DFT results

Within ωB97X-D3(BJ), the gas-phase ligand exchange ZnCl2 + Al(CH3)3 → Zn(CH3)Cl + Al(CH3)2Cl is found to have a Zn-Cl distance (reacting bond in the first reactant) of 2.08 Å, a Zn-Cl Mayer bond order (reacting bond in the first reactant) of 1.10, a Hirshfeld charge on the Zn in the first reactant of 0.56 e, a Al-C distance (reacting bond in the second reactant) of 1.96 Å, a Al-C Mayer bond order (reacting bond in the second reactant) of 1.05 and a Hirshfeld charge on the Al in the second reactant of 0.59 e.

A C atom (in C8H21HfN2O2; bonded to 2 H, O and C; one of 2 alike) of the adsorbed product of the step O-Hf(NEtMe)3* + glycol → O-Hf(NEtMe)2(OCH2CH2OH)* + HNEtMe (earlier: Hf(NEtMe)4 binds at O-H and loses NEtMe as HNEtMe) on α-cristobalite SiO2(101) with 4.9 single silanols per nm² (coverage 0.61 per nm²) was studied in PBEsol ΔSCF on r2SCAN+rVV10 geometries (remark: not checked against measurements; the product may have lower forms), where its core-level C 1s binding-energy shift (relative to C bonded to 2 H, O and C in gaseous glycol) equals 0.03 eV.

ZrNi4Zn [F-43m] (r2SCAN structure) was studied in r2SCAN + Boltzmann transport with a constant mean free path (remark: not checked against measurements), where its transverse orbital magnetoresistance Δρ/ρ (averaged over three axes, with field times mean free path at 100 T nm) equals 2.1 %, its transverse orbital magnetoresistance Δρ/ρ (averaged over three axes, with field times mean free path at 1000 T nm) equals 74 %, its longitudinal orbital magnetoresistance Δρ/ρ (averaged over three axes, with field times mean free path at 100 T nm) equals 1.1 % and its longitudinal orbital magnetoresistance Δρ/ρ (averaged over three axes, with field times mean free path at 1000 T nm) equals 22 %.

CNb2P [P6_3/mmc] (r2SCAN structure) was studied in r2SCAN + Boltzmann transport with a constant mean free path (remark: this method missed its lab check), where its apparent carrier density from the size of the mean Hall coefficient at 295 K equals 5.16 ×10²² cm⁻³ and its Hall mobility at 295 K per nm of mean free path equals 0.973 cm²/(V s).

Within r2SCAN+rVV10, the removal of one surface atom as MgCl2(g) on hydroxylated (111) surface of MgO bearing 13.1 bridging OH groups per nm², following replacement of 6.6 of these groups per nm² with chlorine (0.92 nm² cell) (remark: not checked against measurements; an upper bound) is found to have a removal energy (at the easiest site found, with any ligands taken from the surface) of 3.66 eV.

Within rev-vdW-DF2, single Hf atom on freestanding 1H-TaS2 monolayer with an S divacancy formed by removing the top and bottom S atoms of one column (at the transition state for passing through) is found to have a deformation energy of the sheet of 3.18 eV.

Within r2SCAN-D4//ωB97X-D3(BJ), the gas-phase dissociative ionization e⁻ + Se(NH2)(NEtMe) → Se(NH2)⁺ + NEtMe + 2 e⁻ (remark: not checked against measurements) is found to have a thermochemical threshold energy at 0 K of 10.30 eV.

Within r2SCAN+rVV10, polar orthorhombic Hf0.5Zr0.5O2 (space group 29) with cation-site La at 12.5% and compensating O vacancies on 3.12% of the O sublattice (stress-free, one quasi-random Hf14Zr14La4O62 cell, lowest unconstrained path found for polarization reversal in 32 formula units) (remark: not checked against measurements) is found to have a switching barrier of 79.4 meV per formula unit.